First-principles data

Crystal  Space group  Theory  K_0 [GPa]
SnPtO4  P2/m  WC  179